Calculated properties

1. pristine (110) facet of Ta, ordered monolayer of the phosphonic acid C6H2F5O3P (R-PO(OH)2 → RPO3H* + ½ H2, R = pentafluorophenyl), surface density 3.26 molecules per nm², 2 in each cell: rev-vdW-DF2 (remark: not checked against measurements) ΔE_rxn per molecule (vs uncoated surface + gas, negative if favourable) -3.59 eV, energy change per unit area on reaction of the gas with the uncoated surface (negative if energy is released) -11.7 eV/nm², work function of the bare surface 4.96 eV
2. bare Ni(111), ordered monolayer of the amine C18H39N (R-NH2 → RNH2*, R = octadecyl), 4.81 molecules per nm², 1 per cell: rev-vdW-DF2 (remark: not checked against measurements) ΔE_rxn per molecule (vs uncoated surface + gas, negative if favourable) -2.25 eV, energy change per unit area on reaction of the gas with the uncoated surface (negative if energy is released) -10.8 eV/nm², work function of the bare surface 5.38 eV
3. bare hex-La2O3(0001), ordered monolayer of the thiol C18H38S (R-SH → RS* + H*, R = octadecyl, H* on a surface anion), surface density 2.99 molecules per nm², 2 in each cell: optB88-vdW on rev-vdW-DF2 geometries (remark: not checked against measurements; includes a rearrangement of the surface) ΔE_rxn per molecule (vs uncoated surface + gas, negative if favourable) -3.15 eV
4. pristine (111) facet of Al, ordered monolayer of the phosphonic acid C4H11O3P (R-PO(OH)2 → RPO3H* + ½ H2, R = butyl), surface density 4.15 molecules per nm², 2 in each cell: r2SCAN+rVV10 on rev-vdW-DF2 geometries (remark: not checked against measurements; a thicker slab binds a little more weakly) ΔE_rxn per molecule (vs uncoated surface + gas, negative if favourable) -2.77 eV
5. bare AlN(10-10), ordered monolayer of the thiol C11H25NS (R-SH → RS* + H*, R = 11-aminoundecyl, H* on a surface anion), 3.24 molecules per nm², 1 per cell: optB88-vdW on rev-vdW-DF2 geometries (remark: not checked against measurements) ΔE_rxn per molecule (vs uncoated surface + gas, negative if favourable) -4.34 eV
6. unfunctionalized RuAl(110), ordered monolayer of the carboxylic acid C12H25NO2 (R-COOH → RCOO* + ½ H2, R = 11-aminoundecyl), surface density 3.19 molecules per nm², 2 in each cell: r2SCAN+rVV10 on rev-vdW-DF2 geometries (remark: not checked against measurements; r2SCAN+rVV10's magnetism here may be an artefact) ΔE_rxn per molecule (vs uncoated surface + gas, negative if favourable) -2.28 eV, work function of the bare surface 4.81 eV
7. bare Rh(111), ordered monolayer of the sulfonic acid C6H6O3S (R-SO3H → RSO3* + ½ H2, R = phenyl), 3.22 molecules per nm², 1 per cell: r2SCAN+rVV10 on rev-vdW-DF2 geometries (remark: not checked against measurements) ΔE_rxn per molecule (vs uncoated surface + gas, negative if favourable) -1.71 eV, work function of the bare surface 5.25 eV
8. bare W(110), ordered monolayer of the phosphonic acid C18H39O3P (R-PO(OH)2 → RPO3H* + ½ H2, R = octadecyl), 4.72 molecules per nm², 1 per cell: optB88-vdW on rev-vdW-DF2 geometries (remark: not checked against measurements) ΔE_rxn per molecule (vs uncoated surface + gas, negative if favourable) -5.00 eV
9. bare Cu(100), ordered monolayer of the sulfonic acid C10H5F17O3S (R-SO3H → RSO3* + ½ H2, R = 1H,1H,2H,2H-perfluorodecyl), 2.25 molecules per nm², 1 per cell: r2SCAN+rVV10 on rev-vdW-DF2 geometries (remark: not checked against measurements) ΔE_rxn per molecule (vs uncoated surface + gas, negative if favourable) -2.32 eV, work function of the bare surface 4.65 eV
10. pristine (111) facet of Ag, ordered monolayer of the sulfonic acid C8H18O3S (R-SO3H → RSO3* + ½ H2, R = octyl), surface density 3.47 molecules per nm², 1 in each cell: BEEF-vdW on rev-vdW-DF2 geometries (remark: not checked against measurements) ΔE_rxn per molecule (vs uncoated surface + gas, negative if favourable) -1.02 eV, work function of the bare surface 4.68 eV
11. clean rutile TiO2 (110) surface, ordered monolayer of the sulfonic acid C12H26O3S (R-SO3H → RSO3* + H*, R = dodecyl, H* on a surface anion), surface density 3.49 molecules per nm², 2 in each cell: rev-vdW-DF2 (remark: not checked against measurements; sensitive to the slab's thickness) ΔE_rxn per molecule (vs uncoated surface + gas, negative if favourable) -2.84 eV, energy change per unit area on reaction of the gas with the uncoated surface (negative if energy is released) -9.9 eV/nm²